First-principles data

Within SevenNet-0 (machine-learned potential), Pd2GdSi (space group #62) is found to have a lowest zone-centre optic mode frequency (negative when imaginary) of 38.18 cm^-1.
HgMg3Te3Se (space group #160) was studied in PBEsol+D3, where its direction-averaged hole mass mh (harmonic mean) equals 0.290 m0 and its excess enthalpy over a mechanical mixture of P-43m Mg3HgTe4 and P-43m Mg3HgSe4 equals 7.801 meV per atom.